Simulation summary

Within r2SCAN meta-GGA, NbCuAl (Amm2) is found to have an electrons per atom (filled shells, Nb 4d) of 4.4, a band centre from the Fermi level (filled shells, Nb 4d) of -1.62 eV, an electrons per atom (filled shells, Cu 3d) of 9.7, a band centre from the Fermi level (filled shells, Cu 3d) of -3.37 eV, an electrons per atom (filled shells, Al 3p) of 2.4 and a band centre from the Fermi level (filled shells, Al 3p) of -3.34 eV.
Within r²SCAN+rVV10, Ba4SiTeI2 (P2/m) is found to have a mean Bader basin volume (Ba) of 31.5 Å³, a mean Bader basin volume (Si) of 53.2 Å³, a mean Bader basin volume (Te) of 55.7 Å³ and a mean Bader basin volume (I) of 57.2 Å³.